Formula	Space group	expt.	Theory	Remark	Net magnetic moment [μB/atom]
monoclinic lutetium pyrogermanate	C2/m	-	DFT (LDA)	-	0.00
cubic Ca3HoPd4	Im-3m	-	DFT (r2SCAN)	4f moments left out	0.00
monoclinic ZnNiGe2O6	C2/c	-	hybrid DFT (HSE06)	-	0.00
monoclinic Hf3Te4	C2/m	-	r2SCAN+rVV10	-	0.00
orthorhombic LaTiO3	Pnma	LaTiO3 (phase not stated): saturation moment per atom = 0.0014 μB (4.2 K, weak ferromagnet)	r2SCAN+U	-	0.00
monoclinic Au2SnSe3	Cc	-	r2SCAN+rVV10	-	0.00
triclinic Sn8Ge15VO48	P1	-	DFT (r2SCAN)	the magnetic order is undecided	0.01
hexagonal InHf3N2	P63/mmc	-	DFT (PBEsol)	-	0.00
Zr4CN3	R-3m	-	DFT (r2SCAN)	-	0.00
tetragonal SrCu2O2	I41/amd	-	r2SCAN+U	-	0.00
hexagonal Ti6Ga2P	P-62m	-	DFT (r2SCAN)	-	0.00
monoclinic Ta2NbSe2S4	Cm	-	r2SCAN+D4	-	0.00
orthorhombic tin niobate	Pnma	-	DFT (r2SCAN)	-	0.00
cubic MnZn	Fd-3m	-	DFT (r2SCAN)	-	0.00
cubic FeCo3	Pm-3m	-	DFT (r2SCAN)	-	2.04
cubic Eu2HgTl	Fm-3m	-	r2SCAN+rVV10	-	0.00